Computed values

Within HSE06 hybrid DFT, N_O-H complex near the a-Al2O3/a-InGaZnO4 interface (2.5 Å into the amorphous InGaZnO4 from interface 1) (remark: one site in one model; a metastable level; the glass itself may hold the carrier; this method missed its lab check) is found to have a +1/0 trap level above the valence band edge of amorphous InGaZnO4 of 0.91 eV. a single interstitial P atom in a-TiN (relaxed from the largest voids, mean over sites) was studied in RPBE on r2SCAN geometries (remark: the same calculation in r2SCAN missed its lab check; a learned potential made the glass; some hops don't start from their lowest state; single hops understate the barrier to diffusion), where its single-hop diffusion barrier, easiest hop equals 1.65 eV and its insertion energy at the transition state of the easiest hop, with respect to bulk P equals 1.41 eV. Within r2SCAN+rVV10, the reaction N-H* + AlBr3 → N-AlBr2* + HBr (first ligand exchange) on AlN(10-10), with one NH2 on each top Al and one H on each top N (0.93 nm² cell) (remark: not checked against measurements) is found to have an adsorption energy of the reactant before it reacts (negative values mean binding) of -2.42 eV, an E_rxn (separated products vs. separated reactants) of -1.08 eV, a reaction energy from separated reactants to separated products, best site found of -1.55 eV, an energy change from separated reactants to products still adsorbed on the surface of -2.51 eV and a desorption energy E_des (gaseous product) of 1.44 eV. Within DD-PBE0 on r2SCAN geometries, a single interstitial Ir atom in a-SiO2 (charge 0, mean over cells' lowest sites) (remark: not checked against measurements; a learned potential made the glass) is found to have an E_sol vs. isolated Ir atom of -1.43 eV. Mo substituting for Zr in ZrO2 (Pca2_1) was studied in DD-RSH-CAM (remark: the carriers may be the host's own; a charge may not be stable; a further charge may be stable), where its minimum stable charge state equals -4 e. Within r2SCAN meta-GGA, an O atom (bonded to 3 In and 1 Zn; 2.87 Å from the defect) at interstitial H (charge -1; as a hydroxyl; nearest metals In at 2.5 Å, Zn at 2.5 Å, In at 2.6 Å, In at 2.6 Å and Zn at 2.7 Å) in amorphous indium gallium zinc oxide with an atomic ratio of In:Ga:Zn = 2:1:1 (remark: such values missed their lab check; a learned potential made the glass; metals trap two of the electrons, and in HSE06 such forms are almost never as stable as charge +1) is found to have a C_Q(¹⁷O) of 2.92 MHz and an asymmetry ηQ of the quadrupole coupling tensor of 0.75. Within LAK on r2SCAN geometries, a Zn atom (bonded to 4 O; 2.85 Å from the defect) at an O vacancy (charge +2; the missing O was bonded to 2 In and 1 Ga; nearest metals In at 2.2 Å, Ga at 2.3 Å, Zn at 2.8 Å and In at 3.3 Å) in low-density a-InGaZnO4 (ρ = 4.75 g/cm³) (remark: such values missed their lab check; a learned potential made the glass; includes a lasting rearrangement of the glass) is found to have a QCC C_Q for Zn-67 of 31.0 MHz. Within r2SCAN with semicore states, an O atom (bonded to 3 In and 1 Zn at 2.04 to 2.23 Å) in amorphous indium gallium zinc oxide with an atomic ratio of In:Ga:Zn = 2:1:2 (defect-free, quenched sample 2) (remark: such values missed their lab check; a learned potential made the glass) is found to have a C_Q(¹⁷O) of 2.87 MHz. The band of the Si-O stretch of OH bonded to Si (mixed with the bend of OH bonded to Si; motion of the slab's own bonds; 3 modes per cell) at the reacting site before the step O-H* + SiPh(OMe)3 → O-SiPh(OMe)2* + MeOH on α-cristobalite SiO2(101) surface with 4.9 single silanol groups per nm² (1.6 nm² cell) was studied in rev-vdW-DF2, where its average interatomic distance in the bonds that stretch equals 1.644 Å. Within r2SCAN + Kubo-Greenwood on PBEsol geometries, a random distribution of nickel vacancies in Ni2Si (Pnma) (3.1 per 100 lattice sites, or 5% of the Ni sites, atoms at rest, averaged over directions) (remark: not checked against measurements; the extrapolation to zero broadening is over 20% unsure; may be somewhat high, as the method gives the perfect crystal a resistivity too) is found to have a ρ0 of 29.2 micro-ohm cm and a ρ_res/c (c = defect concentration) of 9.3 μΩ cm per % of sites. gadolinium-doped Hf0.5Zr0.5O2 in the polar Pca2_1 phase, Gd on 6.25% of cation sites with compensating V_O on 1.56% of O sites ((001) film at +3% biaxial strain, one quasi-random Hf15Zr15Gd2O63 cell) was studied in r2SCAN+rVV10 (remark: not checked against measurements), where its mean static dielectric constant at fixed strain equals 27.2, its static dielectric constant perpendicular to the film plane at constant strain equals 28.8, its mean optical dielectric constant equals 4.81, its static relative permittivity εr along the long axis a at constant strain equals 21.4, its strain-clamped static dielectric constant εbb equals 31.4 and its low-frequency dielectric constant along [001], the polar axis, at constant strain equals 28.8. Si on Ga's site in wurtzite GaN (P63mc) (charge +1, no free-carrier scattering, 1e20 defects/cm³) was studied in PBEsol (partly with r2SCAN force constants) + T-matrix and Boltzmann transport (remark: the same calculation in r2SCAN missed its lab check on dopants that give free carriers), where its average phonon-defect scattering rate at 1 THz due to the mass difference only equals 0.017 ns⁻¹, its average phonon-defect scattering rate at 1.5 THz due to the mass difference only equals 0.084 ns⁻¹, its average phonon-defect scattering rate at 2 THz due to the mass difference only equals 0.26 ns⁻¹, its average phonon-defect scattering rate at 3 THz due to the mass difference only equals 1.3 ns⁻¹, its average phonon-defect scattering rate at 4 THz due to the mass difference only equals 5.1 ns⁻¹ and its average phonon-defect scattering rate at 6 THz due to the mass difference only equals 37 ns⁻¹.